1. CaLaSnZn in F-43m: r2SCAN calculated band gap 0.0 eV